NbHf₂VC₄ in Pmmm (-3% equibiaxial strain in (001), other strain components zero) was studied in PBEsol, where its D(E) averaged from about 0.2 eV below to about 0.2 eV above E_F equals 0.350 states/eV per atom, its strain energy per atom equals 47.95 meV/atom and its mean in-plane normal stress in the tension-positive convention equals -23.81 GPa.
Within PBE, Li2MnAg2Ge3 in Pn-3m is found to have an E_f of 0.07 eV atom⁻¹.
Within optB88-vdW, HfZrSe3Te in P3m1 (remark: doubtful: it includes the strain energy of another functional's geometry) is found to have an E_f of -1.30 eV atom⁻¹.
Within GW (G₀W₀@PBE), CdS in F-43m (fixed CdSe cell) is found to have a computed energy band gap of 1.36 eV. In experiments on unstrained CdS (sphalerite, F-43m), the band gap is 2.42 eV (298 K).
V2FeAu in P4/mmm (at 4 GPa) was studied in PBEsol, where its D(E) averaged from about 0.2 eV below to about 0.2 eV above E_F equals 1.375 states/eV per atom, its Fermi velocity averaged over the Fermi surface equals 2.491 10⁵ m/s, its spin polarisation near the Fermi level equals 12.88 % and its maximum site-projected spin moment equals 1.052 μ_B.
Rh₃Te₈ in R-3 (under uniaxial strain of -1.5% in the [1-100] direction) was studied in PBEsol, where its D(E) averaged from about 0.4 eV below to about 0.4 eV above E_F equals 0.336 states/eV per atom, its strain energy per atom equals 1.918 meV/atom and its stress along the uniaxial loading direction (positive for tension) equals -1.658 GPa.
Within PBE, HfTi2MoN4 in P3m1 (at 3 GPa) is found to have a ΔV/V_0 of -1.048 %.
PdPtFe₂ in Cmmm (external pressure of 8 GPa) was studied in r²SCAN, where its computed energy band gap equals 0.00 eV.
Within revPBE+D3(BJ), SnZnPAs in Pmm2 (under uniaxial strain of +0.5% in the [010] direction) is found to have a strain energy per atom of 0.175 meV/atom and a stress along the uniaxial loading direction (positive for tension) of 0.489 GPa.
Within PBEsol, Al₇ScN₈ in P3m1 is found to have a volume per atom of 10.9 Å³/atom.
Cu₃Mg₂O₅ in Imm2 was studied in LDA, where its volume per atom equals 11.2 Å³/atom.
γ-Sn₂Bi₂O₇ was studied in LAK, where its conduction-band effective mass equals 0.41 m_0.
PbTiSr₂O₆ in Amm2 was studied in PBE, where its ε_s equals 48.3.
Al₄InPN₆ in P3m1 (fixed InAl₄BN₆ cell) was studied in PBEsol, where its D(E) averaged from about 0.4 eV below to about 0.4 eV above E_F equals 0.104 states/eV per atom.
Ti₂HfPb₃O₉ in P4mm was studied in LAK, where its reciprocal of the direction-averaged inverse hole effective mass equals 0.542 m_0.
Within r²SCAN, GeIn2S2Te2 in R3m (at 1.5 GPa) is found to have a computed energy band gap of 0.00 eV.